First-principles data

formula & symmetry & system & theory & result \\
\hline
TlHf5N4 & R-3m, rhombohedral & - & r2SCAN & density 13.98 g/cm³; energy above competing phases 64 meV/atom; cohesive energy 6.81 eV/atom; states at Fermi level 0.35 per eV per atom \\
RbGeI3 & P212121, orthorhombic & - & r²SCAN+rVV10 & theoretical band gap 2.4 eV \\
CrUO5(SO4) & P21/c & - & r²SCAN+rVV10 & formation energy -2.1 eV/atom \\
baddeleyite-type NbON & P21/c & (11-1) surface & r2SCAN & surface energy 1.3 J/m2 \\
Ba2PtHg(311) slab & Fm-3m, cubic & - & r2SCAN & work function 2.3 eV \\
CaSnAs2 & I4/mcm, tetragonal & - & r²SCAN+rVV10 & volume 24 Å³/atom \\
CsZr2AsTe2 & P-3m1, trigonal & - & r2SCAN & density 6.10 g/cm³; energy above competing phases 26 meV/atom; cohesive energy 4.48 eV/atom; states at Fermi level 0.31 per eV per atom \\
Cs3Rb4GdO5 & P1, triclinic & - & r2SCAN & volume 26 Å³/atom \\
20 um 3C-SiC with 4E15/cm3 doping & - & - & Quantum ESPRESSO (PBE) & breakdown voltage 690 V; peak field at breakdown 0.982 MV/cm; field at which electrons ionise 10⁴ times per cm 1.01 MV/cm \\
CsCl-type YbRh(211) slab & - & - & r²SCAN+rVV10 & work function 3.3 eV \\
DyHfGa6 & Fm-3m, cubic & - & BEEF-vdW & formation energy -0.4 eV/atom \\
In4As3P at −1% strain & - & - & VASP (HSE06, coarse mesh) & log10 of the direct electron Auger coefficient Cn -28.95 cm⁶/s; log10 of the direct hole Auger coefficient Cp -27.91 cm⁶/s; height of the lowest X or L valley 1.02 eV \\
K2NiF4-type Ca2SiO4 & - & - & HSE06 & theoretical band gap 6.1 eV \\
KYS2 & R-3m, rhombohedral & - & r²SCAN+rVV10 & density 3.13 g/cm³; energy above competing phases -213 meV/atom; cohesive energy 5.06 eV/atom \\
TlAlF6 & R-3, rhombohedral & - & HSE06 & theoretical band gap 5.4 eV \\
Hg point defect in the Al14Ga18In4N36 host & - & - & VASP (HSE06 on PBE+U geometries) & barrier to hole capture 0.420 eV; radiative electron capture coefficient 0.240 10⁻¹³ cm³/s \\